Computed values

According to DFT-LDA, 3R-WS2 (R3m) has a bulk modulus of 73 GPa. Measurements on WS2 (P63/mmc) find a bulk modulus of 61 GPa.
According to SevenNet-l3i5 (machine-learned potential), GdYTe2 (P-6m2) has a bulk modulus of 59 GPa.
According to SevenNet-0 (machine-learned potential), CrFeZnAl (P4mm) has a bulk modulus of 114 GPa.
According to GGA-PBEsol, lanthanum lutetium oxide (P3m1) has a bulk modulus of 136 GPa.
At the MACE-MPA-0 (machine-learned potential) level, Sc3GaAs4 (P3m1) (on the lattice of In3GaAs4) shows a bulk modulus of 55 GPa.
At the PET-OMat-S (machine-learned potential) level, Sc3GaN4 (R-3m) shows a bulk modulus of 198 GPa.
At the GGA-PBEsol level, AlGaSb2 (P4/mmm) shows a bulk modulus of 67 GPa.
At the MACE-MPA-0 (machine-learned potential) level, CaSrSn2O6 (Pmm2) shows a bulk modulus of 130 GPa.
At the MACE-MPA-0 (machine-learned potential) level, CoAgSi2 (Pmn21) shows a bulk modulus of 97 GPa.
According to rev-vdW-DF2, Sn4Si3C (Pm) has a bulk modulus of 51 GPa.
According to MACE-MPA-0 (machine-learned potential), NbTi2Si6 (C222) has a bulk modulus of 191 GPa.
At the GGA-PBEsol level, cubic germanium telluride (Fm-3m) shows a bulk modulus of 58 GPa. Experiment gives GeTe (R3m) a bulk modulus of 49.9 GPa.
According to GGA-PBEsol, fluorite titanium dioxide has a bulk modulus of 270 GPa. Measurements on TiO2 (tetragonal) find a bulk modulus of 206 GPa (293 K, polycrystal average from single-crystal data).
At the PET-OMat-S (machine-learned potential) level, zinc selenide (P4_2/mnm) shows a bulk modulus of 52 GPa. In the lab, ZnSe (F-43m) shows a bulk modulus of 61.8 GPa.
At the GGA-PBEsol level, barium germanate (Amm2) shows a bulk modulus of 73 GPa.
At the EAM (force field) level, Fe3Co2Ni7 (Pmmm) shows a bulk modulus of 160 GPa.